With r2SCAN ΔSCF on r2SCAN+rVV10 geometries, we obtain for a C atom (in C7H12NZr; bonded to 3 H and N; one of 2 alike) of the adsorbed product of the step O-Zr(C5H5)(NMe2)2* → O-ZrH(C5H5)(NMe2)* + MeN=CH2 (earlier: ZrCp(NMe2)3 binds at O-H and loses NMe2 as HNMe2) on SiO2(101) (α-cristobalite, single SiOH: 4.9 nm⁻²) (coverage 0.61 per nm²) (remark: its lab check passed, but had no case like this; the product may have lower forms) an EB(C 1s) (adsorbate-free surface E_vac = 0, calibrated to one experimental line) of 290.92 eV.